Calculated properties

compound; symmetry; method; remark; energy of mixing ΔE_mix (reference states: WCl4 and NbCl4, both in space group C2/m) [meV per atom]
NbWCl8; No. 5; DFT (LDA); doubtful: it includes the strain energy of another functional's geometry; 8.675